At the r2SCAN level, PdNi₈S₈ [Fm-3m] shows a shear modulus of 27.6 GPa, a Young's modulus of 76.0 GPa, a Poisson ratio of 0.38, a density of 5.34 g/cm³, a hydrostatic bulk modulus of 103 GPa and a universal anisotropy index of 0.44.
At the r2SCAN level, La3RhSi2 [Pnma] shows a shear modulus of 25.5 GPa, a Young's modulus of 67.0 GPa, a Poisson ratio of 0.31, a density of 6.09 g/cm³, a hydrostatic bulk modulus of 58.4 GPa and a universal anisotropy index of 0.99.
Measurements on In2MgTe4 (β-Cu2HgI4 type, I-42m) find a density of 5.39 g/cm³. At the r²SCAN+rVV10 level, In₂MgTe₄ [I-4] shows a shear modulus of 14.4 GPa, a Young's modulus of 36.7 GPa, a Poisson ratio of 0.28, a density of 5.15 g/cm³, a hydrostatic bulk modulus of 27.5 GPa and a universal anisotropy index of 1.0.
According to r2SCAN, K2(H6TeO6)(NO3)2·2H2O [P21/c] has a shear modulus of 11.3 GPa, a Young's modulus of 29.2 GPa, a Poisson ratio of 0.29, a density of 2.44 g/cm³, a hydrostatic bulk modulus of 21.8 GPa and a universal anisotropy index of 1.7.
According to r2SCAN, InRuSc₃ [Fmmm] has a shear modulus of 16.8 GPa, a Young's modulus of 47.0 GPa, a Poisson ratio of 0.40, a density of 5.47 g/cm³, a hydrostatic bulk modulus of 75.9 GPa and a universal anisotropy index of 18.
At the r2SCAN level, VInCa₂O₆ [P2₁/c] shows a shear modulus of 84.8 GPa, a Young's modulus of 218 GPa, a Poisson ratio of 0.29, a density of 4.86 g/cm³, a hydrostatic bulk modulus of 169 GPa and a universal anisotropy index of 0.13.
According to r2SCAN, Au₂NiMg [P4/mmm] has a shear modulus of 48.7 GPa, a Young's modulus of 131 GPa, a Poisson ratio of 0.34, a density of 13 g/cm³, a hydrostatic bulk modulus of 137 GPa and a universal anisotropy index of 1.3.
According to r2SCAN, GaIrTi₂ [Cmmm] has a shear modulus of 81.4 GPa, a Young's modulus of 212 GPa, a Poisson ratio of 0.30, a density of 9.82 g/cm³, a hydrostatic bulk modulus of 180 GPa and a universal anisotropy index of 0.43.
According to r2SCAN, Sc2Ni21B6 [Fm-3m] has a shear modulus of 94.8 GPa, a Young's modulus of 250 GPa, a Poisson ratio of 0.32, a density of 8.04 g/cm³, a hydrostatic bulk modulus of 230 GPa and a universal anisotropy index of 0.01.
At the r²SCAN+rVV10 level, Ba4SrS5 [Immm] shows a shear modulus of 27.9 GPa, a Young's modulus of 70.0 GPa, a Poisson ratio of 0.26, a density of 4.19 g/cm³, a hydrostatic bulk modulus of 47.7 GPa and a universal anisotropy index of 0.88.
At the r²SCAN+rVV10 level, BaMgSnAs2 [Cmc21] shows a shear modulus of 18.8 GPa, a Young's modulus of 48.5 GPa, a Poisson ratio of 0.29, a density of 4.78 g/cm³, a hydrostatic bulk modulus of 37.9 GPa and a universal anisotropy index of 0.87.
According to r2SCAN, La₄N₃S [R-3m] has a shear modulus of 58.4 GPa, a Young's modulus of 149 GPa, a Poisson ratio of 0.28, a density of 6.46 g/cm³, a hydrostatic bulk modulus of 113 GPa and a universal anisotropy index of 0.05.
According to r2SCAN, GaMn₄Cr [C2/m] has a shear modulus of 57.3 GPa, a Young's modulus of 141 GPa, a Poisson ratio of 0.23, a density of 6.49 g/cm³, a hydrostatic bulk modulus of 86.1 GPa and a universal anisotropy index of 1.7.
Measurements on Ni2Hf3Si3 (Cmcm) find a density of 9.97 g/cm³ (orthorhombic, X-ray density, X-ray diffraction). At the r2SCAN level, Ni₂Hf₃Si₃ [Cmcm] shows a shear modulus of 102 GPa, a Young's modulus of 257 GPa, a Poisson ratio of 0.26, a density of 10.2 g/cm³, a hydrostatic bulk modulus of 180 GPa and a universal anisotropy index of 0.32.
According to r2SCAN, In₉Mg₂Sr [P4/mmm] has a shear modulus of 12.0 GPa, a Young's modulus of 32.9 GPa, a Poisson ratio of 0.37, a density of 6.33 g/cm³, a hydrostatic bulk modulus of 42.2 GPa and a universal anisotropy index of 0.20.
According to r2SCAN, SnGaLaGe [Pmmm] has a shear modulus of 38.0 GPa, a Young's modulus of 95.4 GPa, a Poisson ratio of 0.25, a density of 6.98 g/cm³, a hydrostatic bulk modulus of 64.7 GPa and a universal anisotropy index of 0.16.
According to r2SCAN, SnIn₂PdBa [I4mm] has a shear modulus of 24.8 GPa, a Young's modulus of 65.1 GPa, a Poisson ratio of 0.31, a density of 7.25 g/cm³, a hydrostatic bulk modulus of 56.5 GPa and a universal anisotropy index of 0.25.
At the r2SCAN level, SrMg2V2O8 [I41cd] shows a shear modulus of 51.4 GPa, a Young's modulus of 130 GPa, a Poisson ratio of 0.26, a density of 3.85 g/cm³, a hydrostatic bulk modulus of 90.3 GPa and a universal anisotropy index of 0.07.
According to r²SCAN+rVV10, Re₂O₄Cl₅ [P1] has a shear modulus of 6.7 GPa, a Young's modulus of 17.2 GPa, a Poisson ratio of 0.28, a density of 4.28 g/cm³, a hydrostatic bulk modulus of 12.5 GPa and a universal anisotropy index of 1.1.
According to r2SCAN, Mn₄NbZr [C2/m] has a shear modulus of 89.6 GPa, a Young's modulus of 203 GPa, a Poisson ratio of 0.13, a density of 7.16 g/cm³, a hydrostatic bulk modulus of 92.4 GPa and a universal anisotropy index of 0.06.
At the r2SCAN level, In₄MgLa₁₅ [P4/mmm] shows a shear modulus of 20.8 GPa, a Young's modulus of 52.2 GPa, a Poisson ratio of 0.25, a density of 6.48 g/cm³, a hydrostatic bulk modulus of 35.4 GPa and a universal anisotropy index of 0.17.
At the r2SCAN level, Ga₃AuCa₂ [Cm] shows a shear modulus of 37.6 GPa, a Young's modulus of 94.2 GPa, a Poisson ratio of 0.25, a density of 6.37 g/cm³, a hydrostatic bulk modulus of 62.4 GPa and a universal anisotropy index of 0.28.
Experiment gives AgGaTe2 (chalcopyrite, I-42d) a density of 6.05 g/cm³ (X-ray) and a bulk modulus of 35.7 GPa. According to r²SCAN+rVV10, AgGaTe2 [R3m] has a shear modulus of 10.8 GPa, a Young's modulus of 30.0 GPa, a Poisson ratio of 0.39, a density of 5.85 g/cm³, a hydrostatic bulk modulus of 46.3 GPa and a universal anisotropy index of 1.5.
At the r2SCAN level, Ga₂V₃Ti₃ [R32] shows a shear modulus of 70.5 GPa, a Young's modulus of 178 GPa, a Poisson ratio of 0.26, a density of 5.97 g/cm³, a hydrostatic bulk modulus of 124 GPa and a universal anisotropy index of 0.09.